DFT results

[r²SCAN] Ag2B2SeTe3 (C2) (remark: without LO-TO splitting): ω_max(Γ) = 546 1/cm
[r²SCAN] PtTi5 (Cmmm) (remark: without LO-TO splitting): ω_max(Γ) = 285 1/cm